Calculated properties

r2SCAN+rVV10 gives an O atom (bonded to Si and Ti of the surface) of reacted SOCl2 (split into S (on Si and Ti), O (on Si and Ti) and 2 × Cl (on Ti)) on bare C54-TiSi2(001) (coverage 0.64 per nm²) (remark: the thin slab distorts; the surface is metastable, as it has a lower form; other products may be lower) a length of the O-Si bond to the substrate of 1.66 Å, a length of the O-Ti bond to the substrate of 1.88 Å and a vertical offset Δz from the highest non-H atom of the pre-adsorption surface of 1.2 Å.
PBE0-D3(BJ)//ωB97X-D3(BJ) predicts that the oxidative addition Ru(CH₂CHCHCH₂)(CO)₂(g) + H₂O(g) → RuH(CH₂CHCHCH₂)(OH)(CO)₂(g) (remark: the same calculation in ωB97M-V missed its lab check on activation energies; part of the path wasn't followed, so the barrier may be higher) has an enthalpic barrier at 298 K from infinitely separated reactants along the singlet reaction path of 101.2 kJ/mol.
G0W0@ωB97X-D3(BJ)//ωB97X-D3(BJ) gives gaseous GeMe3(SiCl3) (name: trimethyl(trichlorosilyl)germane) an ionization energy of occupied level 7, counted from the highest, degenerate levels grouped of 14.1 eV, an ionization energy of occupied level 8, counted from the highest, degenerate levels grouped of 14.5 eV, an ionization energy of occupied level 9, counted from the highest, degenerate levels grouped of 14.6 eV, an ionization energy of occupied level 10, counted from the highest, degenerate levels grouped of 14.9 eV, an ionization energy of occupied level 11, counted from the highest, degenerate levels grouped of 16.2 eV and an ionization energy of occupied level 12, counted from the highest, degenerate levels grouped of 17.8 eV.
r2SCAN on r2SCAN+rVV10 geometries gives the reaction Al-O + NH3 → Al-NH2 + H-O of one molecule with one Al-O bond in vitreous Al₂SiO₅ (at one Al–O–Al bridge of 169° chosen for a low-energy transition state and product, scissile bond 1.72 Å, 4 O around the attacked Al, 2 Al around the leaving O) (remark: not checked against measurements; a learned potential made the glass; other bonds change too; the search is unsure in glasses with a metal) an insertion energy of the intact molecule from the gas phase to a site beside the bond in the empty glass of -1.53 eV.
B3LYP-D4/C-PCM gives the aqueous cleavage of the Si-F bond of Si(SiH3)3-F (a cluster model of silicon after a halogen's etch) by water (2 further explicit waters, in pure water, associative path) (remark: this method missed its lab check) a Gibbs free energy increase at 25 °C between the two points that define the ωB97M-V barrier of 88.5 kJ/mol.
r2SCAN (VASP) gives Se_Si at the ISF on the (111) plane in CSi (F4̄3m) (in the q = 0 charge state) (remark: the charge may not stay on the guest) a net atomic charge of Se from Bader analysis, site nearest the fault plane of 0.7 e, a minimum Se–C separation for the site nearest the fault plane of 1.993 Å, an off-site shift Δr(Se) at the site closest to the fault of 0.05 Å, a Q_Bader(Se), far from the fault of 0.8 e, a shortest Se–C bond length far from the fault of 1.941 Å and a Se off-site displacement (far from the fault plane) of 0.00 Å.
r2SCAN ΔSCF on r2SCAN+rVV10 geometries predicts that a C atom (in a molecule with no bond to the surface; bonded to 2 H, N and C; C-N 1.46 Å, C-C 1.52 Å) of intact adsorbed Ta(NtBu)(NEt2)3 on (0001) surface of β-Si₃N₄ with NH₂ and NH coverages of 6.0 and 6.0 nm⁻² (at a coverage of 0.67/nm²) (remark: its lab check passed, but had no case like this) has an E_B(C 1s) (adsorbate-free surface E_vac = 0, calibrated to one experimental line) of 289.43 eV.
ωB97M-V/SMD//B3LYP-D4 gives the second intermediate in the aqueous cleavage of the Ga-O bond of Ga(OH)2(H2O)-OSi(OH)3 (a cluster model of a silicate of Ga) by H3PO4 (3 further explicit waters, etchant at 1 mol/L, a path on which the metal first binds the new group; at this point: with the bond whole and a new group other than water on the metal) a bond order (Wiberg) of the Ga–O linkage to the departing fragment of 0.57, an IAO charge on the central Ga atom of 1.30 e and an IAO partial charge of the leaving oxygen atom of -1.03 e.
PBEsol on HSE06 geometries predicts that the hafnium–zinc complex (HfIn–ZnGa) in GaInO₄Zn (P2/m) (Ga and Zn ordered in rows, charge +1, spin 1/2, on the In site with 6 O at a mean 2.19 Å, about Cs symmetry, nucleus: O with 3 Zn at 1.97 to 1.98 Å and 1 Ga at 1.99 Å, 2.65 Å from the atom with the most spin) (remark: not a gapped ground state in this method) has a ¹⁷O isotropic hyperfine coupling constant of -3.03 MHz, a ¹⁷O anisotropic hfi parameter (A∥ − a)/2 of -11.0 MHz, an electric quadrupole interaction constant eQV_zz/h of O-17 of -1.42 MHz and a Voronoi atomic spin population ρ of 0.066 electrons.
RPBE//r2SCAN+rVV10 gives the etch step Cl(g) → Cl (on its neighbour Si), with the surface's C-Si (the named bond) parted (the first reaction of Cl• near the C-Si dimer bond of (*Si)2(*SiCl)CCl; C in place of the reacting Si atom) on dimer-reconstructed Si(100)-(2×1) surface with each dimer atom capped by one Cl (1.18 nm² surface cell) (remark: not checked against measurements; without the halogen atom's spin-orbit coupling) an adsorption energy before reaction (negative if bound) of -0.12 eV.
r2SCAN+rVV10 predicts that a single O adatom on bare ZrN(100) (remark: this method missed its lab check on barriers; the program warned about an electronic state) has a hopping barrier along the easiest diffusion direction of 0.322 eV.
rev-vdW-DF2 predicts that the reaction CHNH* → CH* + NH* on Al-terminated D023-ZrAl3(110) has a length of the breaking C-N bond in the transition state of 2.05 Å, a modulus of the imaginary harmonic frequency of the transition structure on a rigid slab of 427 cm-1, a Bader charge on the adsorbate in the transition state (net) of -2.42 e and a ZPVE correction to the forward barrier height of -0.11 eV.
HSE06 ΔSCF on r2SCAN+rVV10 geometries gives a C atom (in C9H17HfN2O3; bonded to H, 2 C and Hf; one of 5 alike) of the adsorbed product of the step O-Hf(C5H5)(NMe2)2* + O3 → O-Hf(C5H5)(NMe2)(NMeCH2-OOOH)* (earlier: HfCp(NMe2)3 binds at O-H and loses NMe2 as HNMe2) on hydroxylated monoclinic HfO2(-111), with 2.3 terminal OH and 2.3 bridging OH per nm² (coverage 0.76 per nm²) (remark: not checked against measurements; the product may have lower forms) a BE(C 1s) − BE(C 1s of C bonded to H, 2 C and Hf in gaseous HfCp(NMe2)3) of -0.25 eV.
HSE06 on r2SCAN geometries gives a Ga atom (bonded to 5 O at 1.87 to 2.03 Å) in a-In-Ga-O (cation ratio In:Ga = 2:1) (melt-quench model no. 5, without defects) (remark: such values missed their lab check; a learned potential made the glass) a ⁷¹Ga quadrupole coupling C_Q (eQV_zz/h) of -20.9 MHz.
GGA-PBEsol gives the band of the Si-O stretch of OH bonded to Si (mixed with the motion of the slab's own bonds; bend of OH bonded to Hf and Si; 6 modes per cell) at the reacting site after the step O-H* + Hf(OiPr)4 → O-Hf(OiPr)3* + iPrOH on SiO₂(101) (α-cristobalite, 4.9 single silanols/nm²) (cell area 1.6 nm²) (remark: not checked against measurements; another conformer than in r2SCAN+rVV10; the product may have lower forms) an IR intensity per cell with the field normal to the surface of 330 km/mol.
r²SCAN gives the O interstitial near the SiO₂/4H-SiC(11̄00) interface (depth 0.0 Å on the 4H-SiC side of interface 2, 1-C/1-Si bonded at q = +1, 2-fold Si bonded at q = -2) (remark: one site in one model; its rebonding leaves an atom further out short of a bond; the defect moves or rebonds away from this site; its depth differs with its charge; the same calculation in HSE06 missed its lab check) a U_eff (q = -1) of -0.39 eV.
HSE predicts that antimony replacing nitrogen (SbN) in w-AlN (charge +2, spin 1, about Cs symmetry, nucleus: Al with 4 N at 1.84 to 1.95 Å and 1 Al at 2.58 Å, 4.68 Å from the atom with the most spin, mean of 2 alike) (remark: the isotropic part lacks core polarization) has an isotropic ²⁷Al HFCC of 5.61 MHz and a ²⁷Al anisotropic hyperfine constant b (A∥ = a + 2b) of 1.27 MHz.
HSE gives the Zn_Ga defect near the interface of Si₃N₄ with the polar faces of GaN (at a depth of 3.5 Å in GaN, measured from interface 1 between its Ga face (0001) and Si₃N₄) (remark: one site in one model; shallow levels aren't counted) a charge state with minimum formation energy at the GaN VBM of 0.00 e and a stable charge state for the Fermi level at the GaN conduction band minimum of -1 e.
rev-vdW-DF2 on r2SCAN+rVV10 geometries predicts that the reaction Ga-O + H2 → Ga-H + H-O of one molecule with one Ga-O bond in amorphous Ga2O3 (at one 1.87 Å bond picked as typical, with the attacked Ga bonded to 4 O, and the leaving O to 3 Ga at angles of 111° and 121° to the bond) (remark: the same calculation in r2SCAN+rVV10 missed its lab check on reaction energies; a learned potential made the glass; other bonds change too; the search is unsure in glasses with a metal; reducing the cations instead may be far more favourable) has a ΔE_rxn (vs. free molecule + empty glass, negative = favourable) of 1.28 eV.
r2SCAN ΔSCF predicts that the O atom (of those within 4 Å) whose 1s level changes most at an O vacancy holding one H (charge +1) in a-Ga-Zn-O (cation ratio Ga:Zn = 2:1) (remark: not checked against measurements; a learned potential made the glass; some sites include a lasting rearrangement of the glass) has a 1σ spread of the O 1s core-level binding-energy shift over 25 sites of 0.56 eV.
rev-vdW-DF2 gives the reaction Hacac* → acac* + H* on Al/Cu-terminated θ-CuAl2(101) (Hacac: acetylacetone (enol), acac: acetylacetonate) a length of the breaking O-H bond in the transition state of 1.21 Å, a modulus of the imaginary harmonic frequency of the transition structure on a rigid slab of 1117 cm-1, a Bader charge on the adsorbate in the transition state (net) of -0.81 e and a ZPVE correction to the forward barrier height of -0.16 eV.
r2SCAN+rVV10//rev-vdW-DF2 predicts that Ni(CH2CHCH2)Cp adsorbed on Al-terminated NiAl(100) (remark: the same calculation in rev-vdW-DF2 missed its lab check) has an E_f relative to CpNi(allyl)(g) of -3.88 eV and a formation energy E_f with respect to solid nickel and gaseous CH₄ and H₂ of 7.02 eV.
r²SCAN gives In on Ta's site in Ta4N3 (I4/mmm) (vacancy-ordered rock-salt structure, the lowest of the inequivalent sites) a partial charge on indium from Bader analysis of 1.03 e, a μ(In) of 0 μB, a trace of the relaxation volume tensor of 4.1 Å3, a minimum In-N distance of 2.28 Å and a minimum In-Ta distance of 2.81 Å.
RPBE predicts that substitutional S–V_Ir pair diffusion along the Σ3 (111)[11̄0] symmetric tilt grain boundary in CsCl-type IrAl (remark: not checked against measurements; a path might leave an antisite behind; a lower path may exist) has a barrier height for diffusive migration along [11̄0] of 1.85 eV, a barrier height for diffusive migration along [112̄] of 1.85 eV, a lowest activation energy for migration along the boundary minus that in the bulk of -2.27 eV and a migration barrier in the easiest direction minus the bulk's, plus the segregation energy of -3.70 eV.